Calculated properties

A neutral Pd vacancy defect (VPd) (next to 2 Au, 8 Pd and 2 Pt) in AuPd6Pt [P4/mmm, no. 123] (32-atom host supercell, chemical potentials taken from the elemental phases) was studied in DFT (PBEsol), where its defect formation energy equals 1.29 eV.

The (100) facet of CoRhSrAs2 [I-4m2, no. 119] (5.9 Å thick layer) was studied in hybrid DFT (HSE06), where its near-Fermi-level density of states (DOS, window half-width ≈ 0.2 eV) equals 0.449 states/eV per atom.

Sb substituting for Mg (site 2 of 2) in Mg2ZnS3 [Cc] (1 in 12) was studied in hybrid DFT (HSE06), where its cell parameter a equals 6.865 Å, its unit cell dimension b equals 11.95 Å, its length of lattice vector c equals 6.892 Å, its doped-site bond distance d_avg, averaged over the 4 nearest neighbours equals 2.765 Å and its relative change in volume per atom equals 1.954 %.

A (10-10) film of Be2Re (about 11 Å thick) was studied in hybrid DFT (HSE06), where its electron work function equals 4.61 eV.